Calculated properties

Compound, Case, Theory, Remark, Result
"TiN (100), bare", "dicarbonyl(methylcyclopentadienyl)(nitrosyl)molybdenum adsorbed on a full inhibitor layer of acetic acid (bound by AcOH → C2H3O2* + ½ H2; 5.6 per nm²), less one molecule per cell,, 10 Pa gas pressure, 1.78 nm² cell", transition-state theory on optB88-vdW//r2SCAN+rVV10, not checked against measurements; its electronic state is in doubt; with estimated vibrations, "log10 of the equilibrium fractional coverage by the intact molecule at 250 °C, ignoring reactions -3.0"
the gas-phase ion-pair formation e⁻ + SiO(OH)2 → Si(OH)2⁺ + O⁻ + e⁻, -, B2GP-PLYP-D3(BJ)//ωB97X-D3(BJ), not checked against measurements, reaction threshold energy from thermochemistry at 0 K 13.34 eV
gaseous Hf(OMe)2, name: dimethoxohafnium, ωB97M-V without VV10//ωB97X-D3(BJ), -, dipole moment 1.43 D
reaction iPr-dad* → CH3CH(CH2)NCHCHNCH(CH3)CH3* + H* on Ni-terminated δ-Ni2Si(100) (axes b < a < c), "iPr-dad: 1,4-diisopropyl-1,4-diazabutadiene", RPBE//rev-vdW-DF2, -, "activation energy from the adsorbed reactant 1.18 eV; apparent activation barrier, referenced to the gas-phase reactant 0.83 eV"